Calculated properties

Crystal & System & Functional & Remark & Length of the new H-O bond in the product [Å] & Length of the new N-Ga bond in the product [Å] \\
\hline
non-crystalline InGaZnO$_{4}$ with 6.9 surface OH groups per square nanometer & reaction aniline → NHPh* + H* (by N-H scission), 1.16 nm² cell & r2SCAN+rVV10 & one patch of a glass that a learned potential made; the slab has a lower form & 0.97 & 1.89 \\